CaMgZn4As4 (No. 10)
functional: DFT-HSE06
calculated direct band gap: 0.915 eV

gamma′-Fe4C (Pm-3m)
functional: RPBE
calculated E_gap: 0.00 eV